First-principles data

crystal, symmetry, case, theory, remark, principal ⁴⁷Ti hyperfine value (smallest in size) [MHz], principal ⁴⁷Ti hyperfine value (middle in size) [MHz], principal ⁴⁷Ti hyperfine value (largest in size) [MHz], core-polarization part of the isotropic ⁴⁷Ti hyperfine coupling [MHz]
rutile (TiO2), -, "substitutional nickel on the titanium site (Ni_Ti), charge +2, spin 1, about Cs symmetry, nucleus: Ti with 6 O at 1.81 to 2.20 Å, 2.2 Å from the atom with the most spin", HSE06, "hardly checked against measurements for such a metal; a lower, rearranged state exists; the ground state is unsure", 2.75, 2.88, 2.94, -0.68
4H-SiC, P63mc, "chlorine–titanium defect pair (Cl_C–Ti_Si), 4H polytype, charge +2, spin 1/2, on the quasi-cubic site of C and the quasi-cubic site of Si, about Cs symmetry, nucleus: Ti with 4 C at 1.96 to 2.34 Å, 1 Cl at 2.42 Å and 1 Si at 2.62 Å, part of the defect and with the most spin", HSE06, "transition-metal guests' couplings missed their lab check; much of the isotropic part may be the PAW potential's error; the orbital term is left out, and may be large", 23.3, 23.7, 60.2, 43.9
HfZrO4, Pc, "lanthanum–titanium defect pair (La_Zr–Ti_Hf), polar orthorhombic phase, Hf and Zr in alternate (001) planes, charge 0, spin 1/2, about C1 symmetry, nucleus: Ti with 7 O at 1.82 to 2.59 Å, part of the defect, 2.59 Å from the atom with the most spin", HSE06, "transition-metal guests' couplings missed their lab check; a lower, rearranged state exists", 1.87, 1.89, 2.73, -1.33
MgO, Fm-3m, "lithium–titanium defect pair (Li_Mg–Ti_Mg), charge 0, spin 1/2, about Cs symmetry, nucleus: Ti with 6 O at 1.97 to 2.13 Å, part of the defect and with the most spin", HSE06, "transition-metal guests' couplings missed their lab check; much of the isotropic part may be the PAW potential's error; the orbital term is left out, and may be large", 26.4, 26.4, 79.2, 60.0